Q: What does DD-PBE0 on HSE06 geometries give for Ge on Zr's site next to Ge on Zr's site in monoclinic ZrO2 (space group P21/c) (charge +1, spin 1/2, about Ci symmetry, nucleus: Zr with 7 O at 2.02 to 2.72 Å, 2.72 Å from the atom with the most spin, mean of 2 alike)?
A: The ⁹¹Zr quadrupole coupling constant CQ is -56.5 MHz and the Voronoi atomic spin population ρ is -0.002 electrons.